Simulation summary

compound & system & functional & remark & shortest bond from adsorbate Mo to surface Mo [Å] & shortest bond from adsorbate Mo to surface Al [Å] & shortest bond from adsorbate Br to surface Mo [Å] & shortest bond from adsorbate O to surface Al [Å] & shortest bond from adsorbate O to surface Mo [Å] & longest Mo-Br bond length within the adsorbate [Å] \\
\hline
adsorbed MoO$_2$Br$_2$ on Mo(321) with preadsorbed Al at 5.4 atoms/nm² & simulation cell of 1.11 nm² in the surface plane & rev-vdW-DF2 & it may split as it lands & 2.59 & 2.77 & 2.65 & 1.83 & 2.40 & 2.65 \\